Calculated properties

crystal, space group, case, method, dNN(W–Se) at q = +2 [Å], displacement of W from the lattice site in charge state +2 [Å], dNN(W–Se) at q = 0 [Å], displacement of W from the lattice site in charge state 0 [Å]
MgZn7Se8 (magnesium zinc selenide), "F-43m, cubic", "point defect W_Zn, chemically ordered alloy, 4b site, 4 Se neighbors, mean bond length 2.47 Å", r²SCAN, 2.45, 0.02, 2.46, 0.00